First-principles data

bare a-InGaZnO4, surface Ga atom (bonded to 4 O; 2.5 Å below the surface's top heavy atom) | r2SCAN ΔSCF on r2SCAN+rVV10 geometries (remark: its lab check passed, but had no case like this; one small patch, and a learned potential made the glass; its calibration, in a metal, may not carry over) | Ga 2p3/2 binding energy (referenced to the vacuum level, calibrated to one measured line): 1122.68 eV